Task: estimate the HSE result for Ca on Si's site in 4H-SiC (P63mc) (4H polytype, charge -1, spin 1/2, on the quasi-cubic site of Si, about Cs symmetry, nucleus: C with 3 Si at 1.84 to 1.86 Å and 1 Ca at 2.23 Å, with the most spin).
Answer: smallest-magnitude principal component of the carbon-13 HFC tensor 9.22 MHz, ¹³C hyperfine tensor eigenvalue with the second-largest absolute value 9.29 MHz, ¹³C hyperfine principal value A_zz (largest in magnitude) 185 MHz and core spin-polarisation contribution to the ¹³C Fermi contact term -67.9 MHz